- CH$_2$ on an otherwise clean Cu(111) surface, adsorbed as the whole molecule, 1.14 per square nanometre: rev-vdW-DF2 shortest bond length between an C atom of the adsorbate and an Cu atom of the surface 1.98 Å